{"compound": "Pm-3m Ti3AlC(100) on P63/mmc MoTe2(0001)", "method": "r2SCAN+rVV10 with HSE06 band edges", "remark": "this method failed a lab check: a barrier's change between two metals on one substrate", "n-type Schottky barrier height [eV]": 0.28, "p-type Schottky barrier height [eV]": 0.92}
{"compound": "cubic GaN (100)/rhombohedral CuInO2 (01-12) junction", "method": "r2SCAN+rVV10", "work of separation [J m⁻²]": 3.42, "shortest distance across the interface [angstrom]": 1.82, "dipole-induced potential shift at the interface [eV]": 3.66}
{"compound": "rutile RuO2 (101)/tetragonal Ir3Si (101) junction", "method": "r2SCAN+rVV10", "work of separation [J m⁻²]": 2.72, "shortest distance across the interface [angstrom]": 1.68, "contact potential difference Φ(RuO2) − Φ(Ir3Si) [eV]": 0.13}
{"compound": "cubic CdTe (100)/cubic RbCl (100) heterojunction", "method": "r2SCAN+rVV10 with HSE06 band edges", "valence band offset Ev(CdTe) − Ev(RbCl) [eV]": 2.67, "conduction band offset Ec(CdTe) − Ec(RbCl) [eV]": -2.33}
{"compound": "α-MoGe2 (001)/chalcopyrite AgGaTe2 (101) junction", "method": "r2SCAN+rVV10", "shortest distance across the interface [angstrom]": 2.53, "dipole-induced potential shift at the interface [eV]": -0.48}
{"compound": "cubic FeNi3 (100)/orthorhombic TiSi (210) junction", "method": "r2SCAN+rVV10", "work of separation [J m⁻²]": 4.41, "shortest distance across the interface [angstrom]": 2.20, "contact potential difference Φ(FeNi3) − Φ(TiSi) [eV]": 0.34}
{"compound": "Al0.875Ga0.125As0.0625Sb0.9375/Zn0.5Mg0.5S0.25Te0.75 on GaSb(110)", "method": "HSE06 + SOC", "valence band offset Ev(Al0.875Ga0.125As0.0625Sb0.9375) − Ev(Zn0.5Mg0.5S0.25Te0.75) [eV]": 1.030, "calculated Eg(Al0.875Ga0.125As0.0625Sb0.9375) [eV]": 1.441, "calculated Eg(Zn0.5Mg0.5S0.25Te0.75) [eV]": 2.258}
{"compound": "hexagonal TaB2 (10-11)/trigonal Te (10-10) junction", "method": "r2SCAN+rVV10", "shortest distance across the interface [angstrom]": 2.25, "dipole-induced potential shift at the interface [eV]": 0.18}
{"compound": "W (110) deposited on Al-ended 211 MAX-type V2AlC (0001)", "method": "r2SCAN+rVV10", "work of separation [J m⁻²]": 4.33, "adhesion work (no more than twice the surface energy of the metal) [J m⁻²]": 4.33, "equilibrium wetting angle θeq [°]": 84, "film–substrate separation [angstrom]": 2.21}
{"compound": "Cu/3C-SiC (100) Schottky contact", "method": "r2SCAN with HSE06 band edges", "remark": "this method failed its lab check", "n-type Schottky barrier height [eV]": 0.45, "p-type Schottky barrier height [eV]": 1.78, "observed": "Cu on SiC: Schottky barrier for electrons = 1.3 eV (300 K, n-type, highest reported value); Cu on SiC (6H): Schottky barrier for holes = 1.6 eV ((0001) face, p-type, not corrected for image-force lowering, internal photoemission yield)"}
{"compound": "LaSn3/ZnS (110) Schottky contact", "method": "r2SCAN with HSE06 band edges", "remark": "this method failed its lab check", "n-type Schottky barrier height [eV]": 1.38, "p-type Schottky barrier height [eV]": 1.97}
{"compound": "vertical GaSe/GaS heterostructure of monolayers", "method": "r2SCAN+rVV10 with HSE06 band edges", "remark": "this method failed a lab check: barrier for holes", "valence band offset Ev(GaS) − Ev(GaSe) [eV]": -0.497}
{"compound": "RuGa on β-Ga2O3(-201)", "method": "DFT-r2SCAN", "interfacial energy [J m⁻²]": 1.56}
{"compound": "I41/a SrWO4(001) on P-4m2 AlInP2(001) [zincblende (100)]", "method": "r2SCAN+rVV10 with HSE06 band edges", "valence band offset Ev(SrWO4) − Ev(AlInP2) [eV]": -3.72, "conduction band offset Ec(SrWO4) − Ec(AlInP2) [eV]": 0.04}
{"compound": "trigonal Rb2PtC2 (10-10)/hexagonal ZnO (11-20) heterojunction", "method": "r2SCAN+rVV10 with HSE06 band edges", "valence band offset Ev(Rb2PtC2) − Ev(ZnO) [eV]": 2.03, "conduction band offset Ec(Rb2PtC2) − Ec(ZnO) [eV]": 1.00}
{"compound": "Os (0001) deposited on lithium niobate-type LiNbO3 (11−20)", "method": "r2SCAN+rVV10", "remark": "this method failed a lab check: a work of adhesion's change between two substrates", "work of separation [J m⁻²]": 1.62, "adhesion work (no more than twice the surface energy of the metal) [J m⁻²]": 1.62, "equilibrium wetting angle θeq [°]": 124}